{"formula": "bare W(110) versus amorphous Si3N4 with 4.3 NH2 and 4.3 NH per nm²", "case": "initial uptake of HfCl4 after the inhibitor benzotriazole (100 Pa; a layer with a one-molecule gap in each cell wherever it stays), precursor at 10 Pa", "xc": "transition-state theory on r²SCAN+rVV10 (no better than guessing on published processes)", "remark": "this method missed its lab check on sticking probabilities; first steps on ideal surfaces, not a film's selectivity; one patch of a glass that a learned potential made; the limits are for a further step that takes 1 s or no time; the slab has a lower form; this approach missed its lab check on selectivity; uptake on Si3N4 is rough; uptake on W(110) may be too high", "lower bound on log10(r_uptake on W(110) / r_uptake on Si3N4) at 150 °C": 0.0, "lower bound on log10(r_uptake on W(110) / r_uptake on Si3N4) at 250 °C": 0.9, "lower bound on log10(r_uptake on W(110) / r_uptake on Si3N4) at 350 °C": 1.6, "orders of magnitude by which uptake on W(110) is faster than on Si3N4 at 150 °C, upper limit": 5.9, "orders of magnitude by which uptake on W(110) is faster than on Si3N4 at 250 °C, upper limit": 5.3, "orders of magnitude by which uptake on W(110) is faster than on Si3N4 at 350 °C, upper limit": 5.2}